{"formula": "BaSr4O5 (barium strontium oxide)", "sg": "#12", "xc": "PBEsol, with the gap widened to HSE06's", "electronic permittivity with the gap widened to HSE06's": 3.5, "static permittivity with the gap widened to HSE06's": 28.1}
{"formula": "Mg3NSb", "sg": "#221", "case": "carriers: holes", "xc": "PBEsol, with the gap widened to HSE06's", "electronic permittivity with the gap widened to HSE06's": 11.3, "static permittivity with the gap widened to HSE06's": 27.9}
{"formula": "Al5C3N", "sg": "#194", "xc": "PBEsol, with the gap widened to HSE06's", "electronic permittivity with the gap widened to HSE06's": 6.4, "static permittivity with the gap widened to HSE06's": 17.2}
{"formula": "DyK3O6Sb2", "sg": "#164", "xc": "PBEsol, with the gap widened to HSE06's", "remark": "4f levels left out", "electronic permittivity with the gap widened to HSE06's": 3.4, "static permittivity with the gap widened to HSE06's": 11.2}
{"formula": "BaCdFP", "sg": "#129", "xc": "PBEsol, with the gap widened to HSE06's", "electronic permittivity with the gap widened to HSE06's": 6.4, "static permittivity with the gap widened to HSE06's": 20.1}
{"formula": "Ca3Al2P4", "sg": "C2/c", "xc": "PBEsol, with the gap widened to HSE06's", "electronic permittivity with the gap widened to HSE06's": 7.7, "static permittivity with the gap widened to HSE06's": 18.1}
{"formula": "Cd3ZnS4", "sg": "P-43m", "case": "carriers: holes", "xc": "PBEsol, with the gap widened to HSE06's", "electronic permittivity with the gap widened to HSE06's": 5.3, "static permittivity with the gap widened to HSE06's": 9.0}
{"formula": "chalcopyrite CdGeP2", "xc": "PBEsol, with the gap widened to HSE06's", "electronic permittivity with the gap widened to HSE06's": 10.2, "static permittivity with the gap widened to HSE06's": 12.6}
{"formula": "MgZn3Te4", "sg": "I-42m", "case": "carriers: holes", "xc": "PBEsol, with the gap widened to HSE06's", "electronic permittivity with the gap widened to HSE06's": 7.0, "static permittivity with the gap widened to HSE06's": 9.9}
{"formula": "tetragonal InTe2Tl", "xc": "PBEsol, with the gap widened to HSE06's", "electronic permittivity with the gap widened to HSE06's": 11.8, "static permittivity with the gap widened to HSE06's": 40.4}
{"formula": "Na2CuP (sodium copper phosphide)", "sg": "#63", "xc": "PBEsol, with the gap widened to HSE06's", "electronic permittivity with the gap widened to HSE06's": 7.8, "static permittivity with the gap widened to HSE06's": 13.5}
{"formula": "ilmenite-type GeO3Zn", "sg": "#148", "xc": "PBEsol, with the gap widened to HSE06's", "electronic permittivity with the gap widened to HSE06's": 3.9, "static permittivity with the gap widened to HSE06's": 15.2}
{"formula": "chalcopyrite BeP2Si", "xc": "PBEsol, with the gap widened to HSE06's", "electronic permittivity with the gap widened to HSE06's": 8.5, "static permittivity with the gap widened to HSE06's": 9.6}
{"formula": "CdZnS2 (cadmium zinc sulfide)", "sg": "#115", "xc": "PBEsol, with the gap widened to HSE06's", "electronic permittivity with the gap widened to HSE06's": 5.2, "static permittivity with the gap widened to HSE06's": 8.8}
{"formula": "AsCoS", "sg": "#198", "xc": "PBEsol, with the gap widened to HSE06's", "electronic permittivity with the gap widened to HSE06's": 18.6, "static permittivity with the gap widened to HSE06's": 26.0}
{"formula": "NaCd2InTe4 (sodium cadmium indium telluride)", "sg": "#121", "xc": "PBEsol, with the gap widened to HSE06's", "electronic permittivity with the gap widened to HSE06's": 6.5, "static permittivity with the gap widened to HSE06's": 9.5}
{"formula": "BCu2GaS4", "sg": "#82", "xc": "PBEsol, with the gap widened to HSE06's", "electronic permittivity with the gap widened to HSE06's": 6.9, "static permittivity with the gap widened to HSE06's": 9.0}
{"formula": "zinc-blende MgSe", "sg": "F-43m", "xc": "PBEsol, with the gap widened to HSE06's", "electronic permittivity with the gap widened to HSE06's": 4.2, "static permittivity with the gap widened to HSE06's": 6.7}
{"formula": "MgCd3S4 (magnesium cadmium sulfide)", "sg": "#215", "xc": "PBEsol, with the gap widened to HSE06's", "electronic permittivity with the gap widened to HSE06's": 4.8, "static permittivity with the gap widened to HSE06's": 8.1}
{"formula": "ZnTe", "sg": "F-43m", "xc": "PBEsol, with the gap widened to HSE06's", "electronic permittivity with the gap widened to HSE06's": 7.5, "static permittivity with the gap widened to HSE06's": 10.2}
{"formula": "wurtzite SZn", "sg": "#186", "xc": "PBEsol, with the gap widened to HSE06's", "electronic permittivity with the gap widened to HSE06's": 5.2, "static permittivity with the gap widened to HSE06's": 8.6}
{"formula": "AgMg2InS4", "sg": "Cm", "xc": "PBEsol, with the gap widened to HSE06's", "electronic permittivity with the gap widened to HSE06's": 4.9, "static permittivity with the gap widened to HSE06's": 8.4}
{"formula": "hexagonal delafossite CuO2Sc", "xc": "PBEsol, with the gap widened to HSE06's", "electronic permittivity with the gap widened to HSE06's": 5.0, "static permittivity with the gap widened to HSE06's": 13.1}
{"formula": "BaAu2S2 (barium gold sulfide)", "sg": "#141", "xc": "PBEsol, with the gap widened to HSE06's", "electronic permittivity with the gap widened to HSE06's": 5.5, "static permittivity with the gap widened to HSE06's": 13.8}